{"formula": "C12H13NO3RuSi", "sg": "No. 2", "xc": "r²SCAN+rVV10", "Vzz at the N nucleus [×10²¹ V/m²]": -5.19, "EFG asymmetry (N)": 0.16, "magnitude of e²qQ/h at the N site [MHz]": 2.57, "highest nuclear quadrupole resonance frequency of nitrogen [MHz]": 2.03, "Vzz at the Ru nucleus [×10²¹ V/m²]": 17.6, "EFG asymmetry (Ru)": 0.43}
{"formula": "Y4PtZn", "sg": "No. 216", "xc": "r²SCAN", "Bader partial charge averaged over Y sites [e]": 1.18, "Bader partial charge averaged over Pt sites [e]": -2.78, "Bader partial charge averaged over Zn sites [e]": -1.60}